Simulation summary

Q: What does PBE give for TiC/AlN (14 ML)/GaN at −2% strain with In in channel layer 4 (remark: planes in order from the GaN)?
A: The two-dimensional carrier density n_2D is 18.2 10¹²/cm², the average potential barrier height is 2.37 eV, the minimum buckling height of the nitride planes is 0.61 Å, the depth of the electron gas is 8.18 Å and the subband splitting energy is 1.15 eV.

Q: What does HSE (32% exact exchange) give for Se in Al36Ga7In5N48?
A: The formation energy relative to the unstrained binary compounds is 59 meV per cation.

Task: estimate the PBEsol rigid separation result for the 2.8 nm HfO2 film on 0.6 nm SiO2 with a top electrode of NbC and 1 N in the oxygen atomic layer.
Answer: work of separation 4.88 J/m^2

Q: What does r2SCAN give for SmCo2Ge2 (I4/mmm) (remark: 4f moments left out)?
A: The total magnetic moment per atom is 0.00 μB per atom.